Simulation summary

optB88-vdW//r2SCAN+rVV10 gives tetrakis(dimethylamido)hafnium adsorbed on a full inhibitor layer of iodoethane (bound by EtI → C2H4* + I* + ½ H2; 2.7 per nm²), less one molecule per cell, on W (110), bare (1.48 nm² supercell) (remark: not checked against measurements; the reference layer relaxed to a lower form) a molecular ΔE_ads (negative for binding) of -1.11 eV.
HSE06 on r2SCAN+rVV10 geometries predicts that rock salt-type GaN:Mg,Hf (16.7% Mg, 16.7% Hf, relative to all cations) (fully relaxed, single Ga32Mg8Hf8N48 SQS) (remark: not checked against measurements) has a valence band offset relative to the wurtzite phase (anion-aligned) of -0.05 eV and a ΔCBM vs. wurtzite, anion alignment of 0.10 eV.
optB88-vdW//rev-vdW-DF2 gives the CH3C(CH3)CHC(CH3)CH3 adsorbate on Ru(10-11) (remark: the same calculation in rev-vdW-DF2 missed its lab check) a formation energy with CH4(g) and H2(g) as reference states of 3.82 eV.
PBEsol + Boltzmann transport with a constant mean free path gives Ru1 Si1 Ta1 in Ima2 (after r2SCAN structural relaxation, unit cell with c < a < b) (remark: the same calculation in r2SCAN missed its lab check; so anisotropic that a polycrystal's value can lie far from the mean) an ordinary Hall coefficient for B ∥ a and ωcτ ≪ 1 at 295 K (RH < 0 for electrons) of -18.1 ×10⁻¹⁰ m³/C, an ordinary RH at 295 K (H ∥ b, low-field limit, negative if electron-like) of -5.28 ×10⁻¹⁰ m³/C, a low-field ordinary Hall coefficient RH at 295 K for B ∥ c of -3.31 ×10⁻¹⁰ m³/C and an orientation-averaged normal Hall coefficient at 295 K (low field, negative for n-type conduction) of -8.88 ×10⁻¹⁰ m³/C.
r²SCAN gives diffusion of the interstitial C along the coincidence interface of Al3Sc(111) with Ti-terminated TiN(111) (matched at 1:4 surface cells, rotated by 0°, TiN strained by -3.4% and -3.4%) (remark: this method missed its lab check; an idealized interface) a [10-1] migration barrier of 1.67 eV, a [-12-1] migration barrier of 1.67 eV, a minimum migration barrier over directions, relative to the bulk value of -0.31 eV and a migration barrier in the easiest direction minus the bulk's, plus the segregation energy of -0.99 eV.
r²SCAN predicts that an O atom (bonded to 4 Zn; 2.95 Å from the defect) at an O vacancy holding one H (charge -1; as H on metal; the missing O was bonded to 4 Zn; nearest metals Zn at 1.4 Å, Zn at 1.6 Å, Zn at 1.8 Å, Zn at 2.2 Å and Zn at 3.6 Å) in amorphous Ga-Zn oxide (Ga:Zn = 1:5) (remark: not checked against measurements; a learned potential made the glass; metals trap two of the electrons, and in HSE06 such forms are almost never as stable as charge +1; without the cell's charged background, about 0.2 eV higher per unit of positive charge; with the core hole its sign may differ) has an O 1s BE shift (initial state only) vs. mean O BE of the defect-free film of 0.00 eV and an O 1s binding energy shift in the initial-state approximation, relative to the same atom without the defect of 0.17 eV.
harmonic transition-state theory on r2SCAN+rVV10//rev-vdW-DF2 predicts that the reaction Mo(CH2CHCH2)Cp(CO)2* → Mo(CH2CHCH2)(CO)2* + (Cp)* on Mo(110) precovered with 11.4 H per nm² (surface cell area 1.75 nm²) (remark: the same calculation in rev-vdW-DF2 missed its lab check on clean surfaces' barriers; an adsorbed state may be short-lived; a lower path may have been missed; only an estimate, as no saddle converged; may be too fast, as any rise to the separated fragments isn't counted; DFT didn't follow the whole path) has a lg(k_fwd/s⁻¹) at 200 °C of -24.9, a lg(k_fwd/s⁻¹) at 300 °C of -18.1 and a lg(k_fwd/s⁻¹) at 400 °C of -13.3.
transition-state theory on optB88-vdW//r2SCAN+rVV10 predicts that tricarbonyl(trimethylenemethane)ruthenium adsorbed on a full inhibitor layer of 3-hexyne (bound by hexyne + H* → C6H11*; 2.7 per nm²) on amorphous MoO3 with an OH density of 4.1 nm⁻², as a model of native Mo oxide (1.46 nm² supercell) (remark: not checked against measurements; one patch of a glass that a learned potential made; with estimated vibrations) has a base-10 logarithm of the rate constant for desorption of the intact molecule in s⁻¹ at 150 °C of 10.5, a base-10 logarithm of the rate constant for desorption of the intact molecule in s⁻¹ at 250 °C of 11.8 and a base-10 logarithm of the rate constant for desorption of the intact molecule in s⁻¹ at 350 °C of 12.7.
PBEsol gives a rutile TiO2/ZrO2 (100) superlattice (alternating 5 and 1 cation layers, zero stress, space group P2, axes of the ideal rutile cell) (remark: the same calculation in r2SCAN+rVV10 missed its lab check; the rutile cell can't hold a distortion that may lower it; functionals disagree on how polar it is; the cell is polar, so this may be a frozen ferroelectric's response; undoped rutile TiO2 comes out much too soft) a wavenumber of the soft transverse optical phonon polarised along a of 140 1/cm, a wavenumber of the soft transverse optical phonon polarised along b of 140 1/cm, a soft TO mode frequency for E ∥ c of 107 1/cm, an a-axis soft-mode contribution normalized to the a-axis ionic dielectric constant of 0.23, a relative contribution of the soft mode to the lattice dielectric constant along b of 0.39 and a soft-mode fraction of the ionic dielectric constant along c of 0.13.
rev-vdW-DF2 predicts that an ordered monolayer of the alkene C12H7F17 (Si-H* + R-CH=CH2 → Si-CH2CH2R*, R = 1H,1H,2H,2H-perfluorodecyl) on Si(111), with one H on each top Si atom (2.61 molecules per nm², 1 per cell) (remark: this kind of calculation missed its lab check; such tilts were far too large) has an inclination of the molecular tails to the surface normal of 48 deg.
HSE06-D3(BJ)//r2SCAN+rVV10 predicts that the etch step *GaF2 + *N + HF(g) + HF(g) → *GaF2-F + *N-H + HF(g) (HF splitting its H-F bond over GaF2 and N, with a second HF as the proton's relay) on GaN(0001), with three F for every four top Ga atoms (1.05 nm² cell) (remark: not checked against measurements; the polar slab has an unscreened field) has a coadsorption energy of the two molecules before reaction (negative = bound) of -2.21 eV.
r²SCAN predicts that Cl substituting for Si at the Σ9 (221)[1-10] symmetric tilt grain boundary in fluorite CoSi2 (solute replacing Si at 2.7 Å from the GB plane, coverage of 1 atom per 1.27 nm²) (remark: not checked against measurements) has a solute segregation energy, referenced to a substitutional site in bulk CoSi2 (negative values favour segregation) of -0.08 eV.
r2SCAN+rVV10//PBE0-D3(BJ) gives the gas-phase reaction BH2N(C(CH3)(NCH(CH3)2))(CH(CH3)2) → BH2N(C(CH3)(NCH(CH3)2))(CHCH3) + CH3 (remark: not checked against measurements) a reaction enthalpy at 298 K of 283.5 kJ mol⁻¹.
PBE0-D3(BJ)//ωB97X-D3(BJ) gives the gas-phase dissociative electron attachment e⁻ + MoCl4(NCMe)2 → MoCl3(NCMe)2 + Cl⁻ (NCMe: acetonitrile) (remark: not checked against measurements) a thermodynamic energy threshold E_thr at 0 K of -0.63 eV.
PBE0-D4//rev-vdW-DF2 predicts that gaseous Zn2(C6H12NS2)4 in the saturated vapor over solid Zn2(C6H12NS2)4 (C6H12NS2 has SMILES CCN(C(=S)[S-])C(C)C) (molecular crystal, SG P21/c, 2 f.u./primitive cell) (remark: the same calculation in rev-vdW-DF2 missed its lab check on differences between like compounds; melting and decomposition are ignored; this method overstates metal-organics' vapor pressures, on average over tenfold) has a molar fraction at a saturation vapour pressure of 1 Torr of 2.5e-06.
r2SCAN-D4/SMD//B3LYP-D4 gives aqueous-phase scission of the silicon–oxygen bond in Si(OSiH3)3-OH (a molecular model for SiO2) by the HF2⁻ ion (3 additional explicit H₂O, etchant at 1 mol L⁻¹, associative reaction path) (remark: this method missed its lab check; the change with temperature is unreliable) a base-10 logarithm of the per-bond Eyring rate in s⁻¹ at 80 °C and an etchant concentration of 1 mol L⁻¹ of 4.7.